At the r2SCAN level, AsFeOSr (Pm) shows a calculated E_g of 0.00 eV. According to r2SCAN, Ga2O5Zn2 (P63/mmc) has a formation energy of -1.84 eV/atom. At the r2SCAN level, the (001) surface of Na5LiB6O12 (C2) shows a surface energy per unit area of 0.24 J/m2. At the the RPA on the bulk modulus (on r²SCAN's orbitals) level, B2HfIn3Ir12 (P-4m2) shows a RPA bulk modulus of 270 GPa. At the r2SCAN level, CuAuCdO (Pc) shows a density ρ of 11.61 g cm⁻³, an energy relative to the most stable decomposition products of 27 meV/atom, a cohesion energy of 3.44 eV/atom and a D(E_F) of 0.17 per eV per atom. At the r²SCAN+rVV10 level, Cr4K4SeTe7 (P3m1) shows a density ρ of 4.88 g cm⁻³, an energy relative to the most stable decomposition products of 12 meV/atom and a cohesion energy of 3.27 eV/atom. At the r2SCAN level, Cu6Sn (P-3) shows a formation energy of 0.03 eV/atom. According to r²SCAN+rVV10, Se6SiZr2 (P-1) has a formation energy of -1.17 eV/atom. According to r²SCANh, MgZnS2 (P41212) has a calculated direct band gap of 4.09 eV, a density ρ of 2.90 g cm⁻³ and an energy relative to the most stable decomposition products of 58 meV/atom. According to r²SCAN+rVV10, B10Ba5GeO30Ti4 (C2/c) has a calculated E_g of 3.05 eV. According to r2SCAN, C2Zr7 (R3m) has a density ρ of 6.27 g cm⁻³, an energy relative to the most stable decomposition products of 22 meV/atom, a cohesion energy of 6.59 eV/atom and a D(E_F) of 0.50 per eV per atom. At the r2SCAN level, OSnSr (P21/m) shows a formation energy of -1.90 eV/atom. At the r2SCAN level, Al2WO6 (P21/c) (no spin) shows a density ρ of 6.05 g cm⁻³ and a cohesion energy of 6.39 eV/atom. According to HSE06+D3, SSe2Tl6 (R-3) has a volume per atom of 29.9 Å³/atom. According to r2SCAN, AsNiSb (Cc) has a formation energy of -0.09 eV/atom. According to HSE06, Li2FeP4O12 (Pnna) has a calculated E_g of 4.47 eV.